Simulation summary

Task: estimate the r2SCAN result for TiV2Tc2Ru (#65).
Answer: average energy of a set of vacancies 3.02 eV

Task: estimate the r²SCAN+rVV10 result for the (001) surface of CuAu2NbSe4 (P-42m).
Answer: E_surf 0.54 J m⁻²